First-principles data

rev-vdW-DF2 gives the (100) surface plane of Cu$_8$In [I4/mmm, #139] (7.8 Å slab) (remark: doubtful) a DOS within ~0.2 eV of E$_F$ of 0.276 states/eV per atom.
DFT-PBEsol predicts that a (0001) film of Ru2Co5 (about 14 Å thick ({111} on the underlying cubic axes), with Fe for the outermost Ru) has a DOS within ~0.2 eV of E$_F$ of 1.347 states/eV per atom, a spin polarisation in the vicinity of the Fermi level of -72.69 % and a maximum local spin moment of 2.616 μ_B.
DFT-PBEsol predicts that a (100)-cut slab of dinickel silicide (Ni$_2$Si) (thickness: approx. 8 Å) has a DOS within ~0.2 eV of E$_F$ of 0.387 states/eV per atom.
r2SCAN+rVV10 gives the (11-20) surface of NiCuAl3 [R3m] (8.3 Å film) a DOS within ~0.2 eV of E$_F$ of 0.460 states/eV per atom.
DFT (LDA) predicts that the (110) surface of NbVMn2 [P4/mmm] (8.3 Å film) has a DOS within ~0.2 eV of E$_F$ of 0.908 states/eV per atom, a spin polarisation in the vicinity of the Fermi level of -8.53 % and a maximum local spin moment of 0.799 μ_B.
DFT (r2SCAN) gives a (001) film of TaSn (about 11 Å thick, with Ge for the outermost Sn) a DOS within ~0.2 eV of E$_F$ of 0.464 states/eV per atom.
DFT-PBEsol predicts that MnFe$_2$Ni$_3$ [P4/mmm, #123] has a DOS within ~0.2 eV of E$_F$ of 1.025 states/eV per atom, a spin polarisation in the vicinity of the Fermi level of 25.57 % and a maximum local spin moment of 2.514 μ_B.
hybrid DFT (HSE06) gives the (11$\bar{2}$0) surface plane of Co$_2$AgCu [R3m, #160] (7.8 Å slab) (remark: doubtful: the run may have ended in a false, metastable or unconverged electronic or spin state) a DOS within ~0.2 eV of E$_F$ of 0.231 states/eV per atom, a spin polarisation in the vicinity of the Fermi level of 15.89 % and a maximum local spin moment of 2.251 μ_B.
HSE12s predicts that La$_3$Pd$_2$NiSn$_3$ [P$\bar{6}$2m, #189] has a DOS within ~0.2 eV of E$_F$ of 0.239 states/eV per atom.
DFT (r2SCAN) gives the (010) surface plane of La$_6$GeSe$_5$ [C2/m, #12] (12.8 Å slab) a DOS within ~0.2 eV of E$_F$ of 0.555 states/eV per atom.
DFT (r2SCAN) gives the (11$\bar{2}$0) surface plane of Sc$_4$RhInGa$_2$ [R$\bar{3}$m, #166] (7.1 Å slab) a DOS within ~0.2 eV of E$_F$ of 0.784 states/eV per atom.
hybrid DFT (HSE06) gives a (100)-cut slab of ScAuAg (thickness of about 9 Å, with substitution of the outermost Ag by Cu) a DOS within ~0.2 eV of E$_F$ of 0.407 states/eV per atom.
DFT (LDA) predicts that the (100) surface plane of ZrMo$_4$ [I4/m, #87] (14.3 Å slab) has a DOS within ~0.2 eV of E$_F$ of 0.823 states/eV per atom.
DFT (r2SCAN) gives the (100) surface plane of Ti$_3$Sn$_2$N$_5$ [C2/m, #12] (20.0 Å slab) a DOS within ~0.2 eV of E$_F$ of 0.212 states/eV per atom.
DFT (r2SCAN) gives the (10$\bar{1}$0) surface plane of MgLaCu$_2$ [P6$_3$/mmc, #194] (11.9 Å slab) a DOS within ~0.2 eV of E$_F$ of 0.819 states/eV per atom.
vdW-DF3-opt2 predicts that the (110) surface plane of ordered Nb$_2$W$_{0.5}$Mo$_{2.5}$ [P4/mmm, #123] (9.0 Å slab) (remark: doubtful) has a DOS within ~0.2 eV of E$_F$ of 0.811 states/eV per atom.
DFT (r2SCAN) gives the (11$\bar{2}$0) surface plane of IrPd$_5$ [P$\bar{6}$m2, #187] (5.5 Å slab) a DOS within ~0.2 eV of E$_F$ of 1.830 states/eV per atom.
DFT (r2SCAN) gives Ba$_2$RhNi [R3m, #160] a DOS within ~0.2 eV of E$_F$ of 0.430 states/eV per atom, a mean carrier speed at the Fermi energy of 3.233 10⁵ m/s, a spin polarisation in the vicinity of the Fermi level of 15.83 % and a maximum local spin moment of 0.074 μ_B.
SOGGA predicts that the (101) surface plane of MgZr$_4$Rh$_5$ [P4/mmm, #123] (12.7 Å slab) has a DOS within ~0.2 eV of E$_F$ of 0.794 states/eV per atom.
r2SCAN+SOC predicts that the (010) surface plane of Sn$_5$BiSe$_6$ [C2/m, #12] (18.6 Å slab) has a DOS within ~0.2 eV of E$_F$ of 0.229 states/eV per atom.
hybrid DFT (HSE06) predicts that the (110) surface of Zr3ZnN [Cmcm] (6.4 Å film) has a DOS within ~0.2 eV of E$_F$ of 0.765 states/eV per atom.
DFT (r2SCAN) gives Ba$_3$Ag$_2$Sn$_2$ [C2/m, #12] a DOS within ~0.2 eV of E$_F$ of 0.571 states/eV per atom.
r2SCAN+D3(BJ)-ATM predicts that the (101) surface plane of Sc$_5$CuZn$_4$ [P4/mmm, #123] (9.6 Å slab) has a DOS within ~0.2 eV of E$_F$ of 0.862 states/eV per atom.
hybrid DFT (HSE06) predicts that the (110) surface plane of HfPtNiIn [F$\bar{4}$3m, #216] (6.8 Å slab) has a DOS within ~0.2 eV of E$_F$ of 0.377 states/eV per atom.
HSEsol gives the (001) surface of Co2PtNi2 [C2/m] (12.1 Å film) (remark: doubtful: the run may have ended in a false, metastable or unconverged electronic or spin state) a DOS within ~0.2 eV of E$_F$ of 0.267 states/eV per atom, a spin polarisation in the vicinity of the Fermi level of -23.45 % and a maximum local spin moment of 2.454 μ_B.
hybrid DFT (HSE06) gives the (100) surface plane of ScZrSi [P4/nmm, #129] (12.0 Å slab) a DOS within ~0.2 eV of E$_F$ of 0.596 states/eV per atom.
DFT-PBEsol gives the (11$\bar{2}$0) surface plane of Nb$_3$VGa$_2$C$_2$ [P3m1, #156] (6.1 Å slab) a DOS within ~0.2 eV of E$_F$ of 0.711 states/eV per atom.
rVV10 predicts that a free-standing 2D crystal of AlB$_7$N$_4$P$_4$ [Cm, #8] (2 monolayers) has a DOS within ~0.2 eV of E$_F$ of 0.059 states/eV per atom.
vdW-DF2 predicts that the (100) surface plane of BaRuP [P4/nmm, #129] (4.0 Å slab) (remark: doubtful) has a DOS within ~0.2 eV of E$_F$ of 1.225 states/eV per atom.
AM05 predicts that a (10$\bar{1}$0)-cut slab of Mg$_3$RhCu$_2$In$_3$ (around 13 Å in thickness, indices relative to the ordered structure's axes, outermost In exchanged for Ga) (remark: doubtful) has a DOS within ~0.2 eV of E$_F$ of 0.361 states/eV per atom.
DFT-PBEsol gives the (010) surface of TiAl [Pmma] (5.8 Å film) a DOS within ~0.2 eV of E$_F$ of 1.396 states/eV per atom.
DFT (r2SCAN) gives LaPdMnGe$_2$ [I$\bar{4}$m2, #119] a DOS within ~0.2 eV of E$_F$ of 0.320 states/eV per atom, a spin polarisation in the vicinity of the Fermi level of 13.84 % and a maximum local spin moment of 3.814 μ_B.